With HSE06 hybrid DFT, we obtain for lanthanum-site silver (AgLa) in hexagonal La₂O₃ a displacement of the Ag atom from the lattice site (charge -4) of 0.83 Å.